First-principles data

clean RuAl(110) surface, C atom (bonded to 3 H and Al, and to Ru of the surface; one of 2 alike) of intact adsorbed AlMe3, θ = 1.00 nm⁻² by RPBE ΔSCF on r2SCAN+rVV10 geometries (remark: its lab check passed, but had no case like this) => EB(C 1s) (EF = 0, calibrated to one experimental line) 283.84 eV
amorphous SiO2 after drying, with 1.4 free OH/nm² and exposed, strained Si centers, C atom (bonded to N and 2 C; C-N 1.38 Å, C-C 1.40 Å) of intact adsorbed benzotriazole, θ = 0.69 nm⁻² by PBEsol ΔSCF on r2SCAN+rVV10 geometries (remark: its lab check passed, but had no case like this; one small patch, and a learned potential made the glass; the surface is metastable, as it has a lower form) => carbon 1s ionisation energy referred to the adsorbate-free surface's vacuum level after calibration against a single measured line 292.72 eV
amorphous HfO2 with 6.7 OH per nm², C atom (bonded to H and 2 C; one of 5 alike) of intact adsorbed benzaldehyde, coverage 0.84 per nm² by HSE06 ΔSCF on r2SCAN+rVV10 geometries (remark: its lab check passed, but had no case like this; one small patch, and a learned potential made the glass; less sure, as electrons probably drifted into a level that the hole pulls down) => carbon 1s ionisation energy referred to the adsorbate-free surface's vacuum level after calibration against a single measured line 290.11 eV
bare Mo(110) surface, C atom (in CH3; bonded to 3 H, and to 3 Mo of the surface; one of 3 alike) of the adsorbed product of the step AlMe* → Al* + Me* (earlier: AlMe3 monomer dissociates at its bond to Me, then the fragment gives Me to the face), θ = 0.89 nm⁻² by RPBE ΔSCF on r2SCAN+rVV10 geometries (remark: its lab check passed, but had no case like this; the product may have lower forms) => EB(C 1s) (EF = 0, calibrated to one experimental line) 284.30 eV
4H-SiC(0001)/Al2O3 interface structure, mean line of the regular C atoms inside the 4H-SiC in a stack by r2SCAN ΔSCF on HSE06 geometries (remark: one small model of the interface) => XPS binding energy of C 1s with respect to the valence band edge of 4H-SiC, calibrated to a single experimental line 281.82 eV
clean GaN(10-10) surface, C atom (bonded to 2 C and N) of intact adsorbed aniline, θ = 1.01 nm⁻² by PBEsol ΔSCF on r2SCAN+rVV10 geometries (remark: its lab check passed, but had no case like this; less sure, as electrons probably drifted into a level that the hole pulls down) => carbon 1s ionisation energy referred to the adsorbate-free surface's vacuum level after calibration against a single measured line 291.40 eV
hydroxylated α-Al2O3(0001), with 15.3 bridging OH per nm², C atom (in C4H10Al; bonded to 3 H and C; one of 2 alike) of the adsorbed product of the step O-H* + AlEt3 → O-AlEt2* + C2H6, coverage 0.73 per nm² by HSE06 ΔSCF on r2SCAN+rVV10 geometries (remark: its lab check passed, but had no case like this; the product may have lower forms) => carbon 1s ionisation energy referred to the adsorbate-free surface's vacuum level after calibration against a single measured line 288.78 eV
clean NiSi(010) (Pnma setting, b the shortest axis), C atom (in C2H5; bonded to 3 H and C) of reacted AlEt3 (split into C4H10Al (on Ni) and C2H5 (on Si)), θ = 0.89 nm⁻² by RPBE ΔSCF on r2SCAN+rVV10 geometries (remark: its lab check passed, but had no case like this; the thin slab distorts; the surface is metastable, as it has a lower form; other products may be lower) => EB(C 1s) (EF = 0, calibrated to one experimental line) 284.42 eV
clean a-InGaZnO4 slab, C atom (in C5H5; bonded to H and 2 C, and to In of the surface) of reacted MgCp2 (split into C5H5Mg (on O and Zn) and C5H5 (on In)), θ = 0.86 nm⁻² by HSE06 ΔSCF on r2SCAN+rVV10 geometries (remark: its lab check passed, but had no case like this; one small patch, and a learned potential made the glass; other products may be lower) => carbon 1s ionisation energy referred to the adsorbate-free surface's vacuum level after calibration against a single measured line 289.87 eV
gaseous N,N'-di-tert-butylacetamidine (HtBu-amd), C atom (bonded to 3 H and C; C-C 1.53 Å; the 3rd highest in binding energy of 3 such; one of 2 alike), free molecule by RPBE ΔSCF on r2SCAN+rVV10 geometries => C 1s core ionization energy (vacuum-level reference, calibrated using one measured peak) 289.79 eV, C 1s CLS relative to C coordinated to 4 H in an isolated CH4 molecule -1.05 eV
bare Ru(0001) surface, C atom (in C8H8O2Ru; bonded to H, 2 C and Ru; one of 4 alike) of reacted tricarbonyl(1,3-cyclohexadiene)ruthenium (split into C8H8O2Ru (on Ru) and CO (on Ru)), θ = 0.99 nm⁻² by r2SCAN ΔSCF on r2SCAN+rVV10 geometries (remark: its lab check passed, but had no case like this; other products may be lower; a charge-transfer final state, so the main line may lie higher) => EB(C 1s) (EF = 0, calibrated to one experimental line) 283.98 eV
surface-hydroxylated m-ZrO2(-111) (4.5 OH_br/nm²), C atom (in C9H24N3Zr; bonded to 3 H and N; one of 3 alike) of the adsorbed product of the step O-H* + Zr(NEtMe)4 → O-Zr(NEtMe)3* + HNEtMe, θ = 0.75 nm⁻² by HSE06 ΔSCF on r2SCAN+rVV10 geometries (remark: its lab check passed, but had no case like this; the product may have lower forms) => carbon 1s ionisation energy referred to the adsorbate-free surface's vacuum level after calibration against a single measured line 289.97 eV
adsorbate-free cubic-phase TaN(100) with structural distortion, C atom (bonded to 3 H and N; one of 4 alike) of intact adsorbed SiMe2(NMe2)2, θ = 0.65 nm⁻² by r2SCAN ΔSCF on r2SCAN+rVV10 geometries (remark: its lab check passed, but had no case like this; the thin slab distorts; the surface is metastable, as it has a lower form; partly dissociated, with a bond stretched by over 18%; the slab is probably too thin, so it may be 0.4 eV off; the hole is probably overscreened in this small cell) => EB(C 1s) (EF = 0, calibrated to one experimental line) 286.32 eV
gaseous ethylmethylamine (HNEtMe), C atom (bonded to 2 H, N and C), free molecule by r2SCAN ΔSCF on r2SCAN+rVV10 geometries => C 1s core ionization energy (vacuum-level reference, calibrated using one measured peak) 291.32 eV, C 1s CLS relative to C coordinated to 4 H in an isolated CH4 molecule 0.48 eV, initial-state component of the C 1s binding energy shift with respect to C coordinated by 4 H atoms in gaseous CH4 1.11 eV, screening contribution to the C 1s binding energy shift with respect to C bound to 4 H atoms in gaseous CH4 -0.63 eV
bare Ir(111) surface, C atom (in C4CrO4; bonded to O and Cr, and to Ir of the surface) of reacted Cr(CO)6 (split into C4CrO4 (on Ir) and 2 × CO (on Ir)), θ = 0.98 nm⁻² by PBEsol ΔSCF on r2SCAN+rVV10 geometries (remark: its lab check passed, but had no case like this; other products may be lower) => EB(C 1s) (EF = 0, calibrated to one experimental line) 285.42 eV
bare C54-TiSi2(001), C atom (bonded to 3 H and Al, and to Ti of the surface; one of 2 alike) of intact adsorbed AlMe2(OiPr), coverage 0.64 per nm² by PBEsol ΔSCF on r2SCAN+rVV10 geometries (remark: its lab check passed, but had no case like this; the thin slab distorts; the surface is metastable, as it has a lower form; a bond of the surface opens) => EB(C 1s) (EF = 0, calibrated to one experimental line) 284.12 eV
bare Si(100) in the p(2×2) buckled-dimer reconstruction, C atom (bonded to 3 H and C; one of 4 alike) of intact adsorbed Si(OEt)4, θ = 0.85 nm⁻² by PBEsol ΔSCF on r2SCAN+rVV10 geometries (remark: its lab check passed, but had no case like this; at best metastable, as a reacted form is lower) => carbon 1s ionisation energy referred to the adsorbate-free surface's vacuum level after calibration against a single measured line 290.10 eV